1. orthorhombic AgLiTe (Pnma): r2SCAN (remark: doubtful) average electronic part of the relative permittivity 7.875, static refractive index n(0) averaged over directions 2.806
2. monoclinic Na2Al2S3Te (C2): r2SCAN average electronic part of the relative permittivity 4.173, static refractive index n(0) averaged over directions 2.043
3. monoclinic Mg2Cd3ZnO6 (C2): r2SCAN+D3(BJ) average electronic part of the relative permittivity 3.473, static refractive index n(0) averaged over directions 1.864
4. orthorhombic KYLuF7 (Amm2): r2SCAN+D3(BJ) average electronic part of the relative permittivity 2.096, static refractive index n(0) averaged over directions 1.448
5. sanmartinite (zinc tungstate), uniaxial [001] strain of +2.4%, laterally clamped: r2SCAN+D3(BJ) average electronic part of the relative permittivity 4.882, static refractive index n(0) averaged over directions 2.209 [measured: unstrained ZnWO4 (P2/c): refractive index = 2.2]
6. BeZnCd2Se4 (P-42m): r2SCAN average electronic part of the relative permittivity 6.301, static refractive index n(0) averaged over directions 2.510
7. Zn3Ga2Se6 (R3), -1% uniaxial strain along [0001]: PBEsol (remark: doubtful) average electronic part of the relative permittivity 7.577, static refractive index n(0) averaged over directions 2.753
8. tetragonal Cs4Li4PoTe3 (I4mm): r2SCAN+D3(BJ) average electronic part of the relative permittivity 4.371, static refractive index n(0) averaged over directions 2.091, birefringence n_∥ − n_⊥ relative to the optic axis -0.096
9. tetragonal Cs3Au2Br (P4/mmm): r2SCAN average electronic part of the relative permittivity 4.125, static refractive index n(0) averaged over directions 2.031, birefringence n_∥ − n_⊥ relative to the optic axis -0.069
10. tetragonal zirconium germanate (I41/amd): r2SCAN average electronic part of the relative permittivity 4.165, static refractive index n(0) averaged over directions 2.041, birefringence n_∥ − n_⊥ relative to the optic axis 0.091
11. CaSnS3 (Pnma): r2SCAN (remark: doubtful) average electronic part of the relative permittivity 8.189, static refractive index n(0) averaged over directions 2.862
12. CsK2LiCl4 (Cmmm): r2SCAN+D3(BJ) average electronic part of the relative permittivity 2.466, static refractive index n(0) averaged over directions 1.570
13. monoclinic ordered Cd0.5Hg0.5S (C2), +2.4% equibiaxial strain in (010), other strain components zero: PBEsol (remark: doubtful) average electronic part of the relative permittivity 9.066, static refractive index n(0) averaged over directions 3.011
14. cubic MgHfIrTl (F-43m): PBEsol+D3(BJ)-ATM (remark: doubtful) average electronic part of the relative permittivity 21.06, static refractive index n(0) averaged over directions 4.589
15. monoclinic K3RbGe2As4 (Cm), +2% strain applied along the [100] axis: r2SCAN (remark: doubtful) average electronic part of the relative permittivity 6.013, static refractive index n(0) averaged over directions 2.452
16. monoclinic Na2LaSbTe4 (P2/m): r2SCAN average electronic part of the relative permittivity 9.310, static refractive index n(0) averaged over directions 3.051
17. CdZn2SSe2 (Cm): PBEsol (remark: doubtful) average electronic part of the relative permittivity 7.185, static refractive index n(0) averaged over directions 2.680
18. monoclinic K2NaH2F (Cm): PBEsol average electronic part of the relative permittivity 2.637, static refractive index n(0) averaged over directions 1.624
19. pyrite-type GeN2, under 15 GPa pressure: AM05 average electronic part of the relative permittivity 6.735, static refractive index n(0) averaged over directions 2.595, birefringence n_∥ − n_⊥ relative to the optic axis 0.000
20. rhombohedral lanthanum gallate (R-3c): PBEsol average electronic part of the relative permittivity 5.052, static refractive index n(0) averaged over directions 2.248, birefringence n_∥ − n_⊥ relative to the optic axis -0.061
21. Li2Be2PBi (P4mm): AK13 (remark: doubtful) average electronic part of the relative permittivity 9.074, static refractive index n(0) averaged over directions 3.012
22. InGa2Al3As6 (P3m1): r2SCAN (remark: doubtful) average electronic part of the relative permittivity 9.634, static refractive index n(0) averaged over directions 3.104
23. rhombohedral Sr2MgN6C6O6 (R-3): PBEsol average electronic part of the relative permittivity 3.468, static refractive index n(0) averaged over directions 1.862, birefringence n_∥ − n_⊥ relative to the optic axis -0.327
24. K2NaIrH6 (Fm-3m): AK13 average electronic part of the relative permittivity 2.615, static refractive index n(0) averaged over directions 1.617, birefringence n_∥ − n_⊥ relative to the optic axis 0.000
25. tetragonal BiTaS4 (I41/a): r2SCAN+D3(BJ)-ATM (remark: doubtful) average electronic part of the relative permittivity 12.18, static refractive index n(0) averaged over directions 3.490
26. Ga2TaNbO8 (Cm): r2SCAN+D3(BJ) average electronic part of the relative permittivity 4.084, static refractive index n(0) averaged over directions 2.021
27. orthorhombic CaZn3S4 (Amm2): r2SCAN+D3(BJ) average electronic part of the relative permittivity 5.034, static refractive index n(0) averaged over directions 2.244
28. rhombohedral CsYTl2I6 (R3): r2SCAN average electronic part of the relative permittivity 3.714, static refractive index n(0) averaged over directions 1.927, birefringence n_∥ − n_⊥ relative to the optic axis -0.022
29. Ba2SnPbO6 (C2/m): r2SCAN (remark: doubtful) average electronic part of the relative permittivity 5.631, static refractive index n(0) averaged over directions 2.373
30. Ba2SiGeO6 (Fm-3m): r2SCAN (remark: doubtful) average electronic part of the relative permittivity 4.958, static refractive index n(0) averaged over directions 2.227
31. In2S3 (C2/m), +3% biaxial strain in the (001) plane: r2SCAN average electronic part of the relative permittivity 6.995, static refractive index n(0) averaged over directions 2.645 [measured: In2S3 (β, I41/amd): electronic permittivity = 6.5 (300 K, n-type); In2S3 (γ, P-3m1): refractive index = 3.06 (300 K, As-doped)]
32. tetragonal ZrTiPt2Si2 (P-4m2), -2.4% equibiaxial strain in (100): r2SCAN+D3(BJ) (remark: doubtful) average electronic part of the relative permittivity 15.63, static refractive index n(0) averaged over directions 3.954